compound	system	method	remark	thermochemical threshold energy at 0 K [eV]
the gas-phase dissociative ionization e⁻ + Hdmae → (CH3)2NCHCH2OH + H⁺ + 2 e⁻	parent molecule: 2-dimethylaminoethanol	PBE0-D3(BJ)//ωB97X-D3(BJ)	-	17.34
gas-phase dissociative ionization e⁻ + cyclohexanone → C6H9O⁺ (SMILES O=C1[CH]CCCC1) (rearranged) + H + 2 e⁻	-	CCSD(T)//ωB97X-D3(BJ)	-	11.42
Rh(OH)⁻ + OH channel of dissociative attachment to Rh(OH)₂ in the gas phase	-	B2GP-PLYP-D3(BJ)//ωB97X-D3(BJ)	not checked against measurements; a ground state's spin is unsure	2.34
dissociative attachment process e + WO₂Cl₂ → Cl + WO₂Cl⁻ in the gas phase	-	r2SCAN-D4//ωB97X-D3(BJ)	not checked against measurements	2.38
gas-phase dissociative electron attachment e⁻ + MoCpF → MoCp⁻ + F	-	r2SCAN-D4//ωB97X-D3(BJ)	not checked against measurements	5.41
fragmentation of a free AsI molecule into As⁺ + I⁻ by inelastic electron scattering	-	B2GP-PLYP-D3(BJ)//ωB97X-D3(BJ)	not checked against measurements; an atom's spin-orbit lowering may be too small	8.83
ionizing electron–IrCl(CO) collision producing IrCl + CO⁺ + 2e in the gas phase	-	B2GP-PLYP-D3(BJ)//ωB97X-D3(BJ)	not checked against measurements	16.75
gas-phase dissociative electron attachment e⁻ + AlCl3(NMe3) → AlCl2(NMe3) + Cl⁻	-	PBE0-D3(BJ)//ωB97X-D3(BJ)	not checked against measurements	1.74
dissociative electron ionisation of an isolated SnCl₂(C₂H₄) molecule into SnCl₂⁺, neutral C₂H₄ and 2 outgoing electrons	-	CCSD(T)//ωB97X-D3(BJ)	not checked against measurements	10.31
electron-impact fragmentation of SiFCl₂Br gas into the cation SiCl₂Br⁺ and the atomic anion F⁻	-	CCSD(T)//ωB97X-D3(BJ)	not checked against measurements	10.99
Al(OSiH₃) + H⁺ + 2e⁻ channel in the electron ionization of gas-phase AlH(OSiH₃)	-	CCSD(T)//ωB97X-D3(BJ)	not checked against measurements	15.01
gas-phase dissociative ionization e⁻ + Sc(MeCp)2 → Sc(MeCp) + MeCp⁺ + 2 e⁻	-	B2GP-PLYP-D3(BJ)//ωB97X-D3(BJ)	not checked against measurements; a ground state's spin is unsure	12.47